First-principles data

1. monoclinic HfO2 (space group P21/c), La on Hf's site next to interstitial Li, in its lowest form at each charge: DD-r2SCAN (remark: the supercell may bias an open shell's anisotropy; not checked against measurements) formation energy shift per percent of tensile biaxial (001) strain, q = +2, at EF = EV -264 meV/%, slope of defect formation energy vs. tensile strain, uniaxial stress along [100], charge +2, Fermi level at the valence band edge -7 meV/%